DFT results

Q: What does r2SCAN+D4 give for a nanosheet of ordered AlSe₀.₅S₀.₅ in P6₃mc, No. 186 (1L)?
A: The electron affinity (EA) is 3.92 eV.

Q: What does PBEsol give for a (100)-oriented surface of β-AlGaO₃ (11.8 Å thick film)?
A: The electron affinity (EA) is 3.93 eV.

Task: estimate the PBEsol result for a (001) film of SiO2 (about 9 Å thick, with Se for the outermost O).
Answer: electron affinity (EA) 4.10 eV

Task: estimate the PBEsol result for the (010) surface of Sc3InN4 in C2/m (6.4 Å film).
Answer: electron affinity (EA) 3.17 eV

Task: estimate the HSEsol result for a nanosheet of Al₂PBr.
Answer: electron affinity (EA) 4.23 eV

Q: What does LDA give for the (11-20) surface of InGaSbAs in R3m (4.3 Å film)?
A: The electron affinity (EA) is 4.02 eV.

Task: estimate the PBE+D3(BJ) result for a sheet of HfZrS2Se2 in Cm (3 layers).
Answer: electron affinity (EA) 5.22 eV

Q: What does PBE give for a nanosheet of ordered HfSe₁.₅S₀.₅?
A: The electron affinity (EA) is 5.03 eV.

Task: estimate the PBE result for a nanosheet of CdI2-type tin diselenide (2 ML).
Answer: electron affinity (EA) 5.06 eV
In experiments on SnSe2 (P-3m1), the electron affinity is 5.18 eV (n-type).

Q: What does r2SCAN+D3(BJ) give for a (112̄0)-oriented surface of SrRbCO₃F in P6̄m2, No. 187 (10.5 Å thick film)?
A: The electron affinity (EA) is 1.23 eV.

Q: What does LDA give for the (11-20) surface of HfSiC2 in P3m1 (10.0 Å film)?
A: The electron affinity (EA) is 2.74 eV.

Task: estimate the HSE06@PBE result for a (110)-oriented surface of sphalerite-type cadmium telluride (6.9 Å thick film).
Answer: electron affinity (EA) 3.43 eV
As measured, CdTe (cubic, F-43m) has an electron affinity of 4.28 eV.

Task: estimate the r2SCAN+D3(BJ) result for a nanosheet of BiSbTe₃ in Cm, No. 8 (2 ML) (remark: doubtful).
Answer: electron affinity (EA) 3.89 eV

Task: estimate the LDA result for a nanosheet of AlBN₂.
Answer: electron affinity (EA) 2.18 eV

Task: estimate the PBEsol result for a (100)-oriented surface of tetragonal rutile tin dioxide (11.9 Å thick film).
Answer: electron affinity (EA) 6.53 eV
When SnO2 (rutile, P42/mnm) is measured, the electron affinity is 4.5 eV (approximate, from conduction band minimum versus vacuum).

Q: What does vdW-DF2 give for a (001)-oriented surface of scheelite lanthanum niobate (5.7 Å thick film)?
A: The electron affinity (EA) is 3.07 eV.